First-principles data

Q: What does r2SCAN + spin-orbit coupling give for TiV2S6 (C2/m)?
A: The magnetocrystalline anisotropy constant is 0.018 MJ/m³ and the MAE is 0.0096 meV per magnetic atom.

Task: estimate the r2SCAN + spin-orbit coupling result for tetragonal Fe4Pt5Ga (P4/mmm).
Answer: magnetocrystalline anisotropy constant 2.31 MJ/m³ and MAE 0.51 meV per magnetic atom

Task: estimate the r2SCAN + spin-orbit coupling result for tetragonal VCrGa (I4mm).
Answer: magnetocrystalline anisotropy constant 0.041 MJ/m³ and MAE 0.0052 meV per magnetic atom

Q: What does r2SCAN + spin-orbit coupling give for tetragonal Fe2B?
A: The magnetocrystalline anisotropy constant is 0.13 MJ/m³ and the MAE is 0.011 meV per magnetic atom.
Measurements on it find a magnetic anisotropy constant of -0.43 MJ/m³ (tetragonal, 293 K).

Q: What does r2SCAN + spin-orbit coupling give for MnRhZn (Cm)?
A: The magnetocrystalline anisotropy constant is 0.59 MJ/m³ and the MAE is 0.15 meV per magnetic atom.

Task: estimate the r2SCAN + spin-orbit coupling result for triclinic ZnIn2CrO6 (P1).
Answer: magnetocrystalline anisotropy constant 0.053 MJ/m³ and MAE 0.037 meV per magnetic atom

Task: estimate the r2SCAN + spin-orbit coupling result for Ni15PdSb4 (P4/mmm).
Answer: magnetocrystalline anisotropy constant -0.032 MJ/m³ and MAE -0.050 meV per magnetic atom

Task: estimate the r2SCAN + spin-orbit coupling result for tetragonal Ti3CoRh2 (P4/mmm).
Answer: magnetocrystalline anisotropy constant -0.031 MJ/m³ and MAE -0.017 meV per magnetic atom

Task: estimate the r2SCAN + spin-orbit coupling result for orthorhombic LaYFe10 (Pmmm).
Answer: magnetocrystalline anisotropy constant 0.034 MJ/m³ and MAE 0.0040 meV per magnetic atom

Task: estimate the r2SCAN + spin-orbit coupling result for orthorhombic LaMn4Si2 (Cmmm).
Answer: magnetocrystalline anisotropy constant 0.19 MJ/m³ and MAE 0.038 meV per magnetic atom

Q: What does r2SCAN + spin-orbit coupling give for Ti5Co6Ga (Immm)?
A: The magnetocrystalline anisotropy constant is 0.028 MJ/m³, the MAE is 0.0046 meV per magnetic atom, the μ₀H_a is 0.20 T, the κ (magnetic hardness) is 0.52 and the upper bound on (BH)_max is 27 kJ/m³.

Q: What does r2SCAN + spin-orbit coupling give for orthorhombic ordered CoSb0.5As0.5 (Pmmn)?
A: The magnetocrystalline anisotropy constant is 0.30 MJ/m³ and the MAE is 0.056 meV per magnetic atom.

Task: estimate the r2SCAN + spin-orbit coupling result for trigonal KIrAsO6 (P312).
Answer: magnetocrystalline anisotropy constant 21.6 MJ/m³ and MAE 18 meV per magnetic atom

Q: What does r2SCAN + spin-orbit coupling give for trigonal Gd2GeCl2 (P-3m1)?
A: The magnetocrystalline anisotropy constant is 0.051 MJ/m³ and the MAE is 0.021 meV per magnetic atom.

Q: What does r2SCAN + spin-orbit coupling give for CuVP2S6 (P1)?
A: The magnetocrystalline anisotropy constant is 0.011 MJ/m³ and the MAE is 0.014 meV per magnetic atom.

Task: estimate the r2SCAN + spin-orbit coupling result for triclinic Gd2Cu(SO4)2(TeO3)2 (P-1).
Answer: magnetocrystalline anisotropy constant 0.21 MJ/m³ and MAE 0.13 meV per magnetic atom

Task: estimate the r2SCAN + spin-orbit coupling result for orthorhombic ZrFe6Ga6 (Immm).
Answer: magnetocrystalline anisotropy constant 0.24 MJ/m³, MAE 0.045 meV per magnetic atom, μ₀H_a 0.67 T and κ (magnetic hardness) 0.61

Task: estimate the r2SCAN + spin-orbit coupling result for Ti4MnCo (P4/mmm).
Answer: magnetocrystalline anisotropy constant 0.044 MJ/m³, MAE 0.013 meV per magnetic atom, μ₀H_a 0.22 T, κ (magnetic hardness) 0.47 and upper bound on (BH)_max 50 kJ/m³

Q: What does r2SCAN + spin-orbit coupling give for hexagonal TiFeP (P-62m)?
A: The magnetocrystalline anisotropy constant is -0.26 MJ/m³ and the MAE is -0.060 meV per magnetic atom.

Task: estimate the r2SCAN + spin-orbit coupling result for ZrMoO4 (I41/amd).
Answer: magnetocrystalline anisotropy constant 0.43 MJ/m³, MAE 0.17 meV per magnetic atom, μ₀H_a 2.9 T, κ (magnetic hardness) 1.99 and upper bound on (BH)_max 27 kJ/m³

Task: estimate the r2SCAN + spin-orbit coupling result for tetragonal MnFeAl2 (P4/mmm).
Answer: magnetocrystalline anisotropy constant -0.30 MJ/m³ and MAE -0.049 meV per magnetic atom

Task: estimate the r2SCAN + spin-orbit coupling result for tetragonal Fe2RhAu (I4/mmm).
Answer: magnetocrystalline anisotropy constant 1.38 MJ/m³, MAE 0.24 meV per magnetic atom, μ₀H_a 2.3 T, κ (magnetic hardness) 0.88 and upper bound on (BH)_max 440 kJ/m³

Q: What does r2SCAN + spin-orbit coupling give for tetragonal CoPd12Zn3 (P4/mmm)?
A: The magnetocrystalline anisotropy constant is 0.32 MJ/m³ and the MAE is 0.46 meV per magnetic atom.

Q: What does r2SCAN + spin-orbit coupling give for orthorhombic Fe2Ni3Pt3 (Pmmm)?
A: The magnetocrystalline anisotropy constant is 1.63 MJ/m³, the MAE is 0.21 meV per magnetic atom, the μ₀H_a is 3.5 T, the κ (magnetic hardness) is 1.22 and the upper bound on (BH)_max is 276 kJ/m³.